Computed values

[r2SCAN meta-GGA] rhombohedral Y2Fe17C3 (#166), neutral vacant iron site, Wyckoff position 9d at (0.5, 0, 0.5), in the Fe-rich limit: formation enthalpy = 2.13 eV
[r2SCAN meta-GGA] orthorhombic TiPdGe (#62), (100)-oriented surface, terminated by Ti over Pd: tensile surface stress τ averaged over in-plane directions = -2.0 N/m
[r2SCAN meta-GGA] monoclinic La2AgSi2 (#12), (20-1)-oriented surface, terminated by Si over La: tensile surface stress τ averaged over in-plane directions = 1.1 N/m
[r2SCAN+rVV10 with HSE06 band edges] rhombohedral GST-124 (#160), germanium-on-antimony antisite defect, under growth conditions most conducive to the defect, on the 3a site at (0, 0, 0.57) (remark: Its formation energy is below zero at every Fermi level, so either the crystal takes up this defect in bulk, or a competing phase that would limit it isn't listed): defect formation energy of the 0 charge state for EF at the valence band edge = -0.16 eV, defect formation energy of the -1 charge state for EF at the valence band edge = -0.16 eV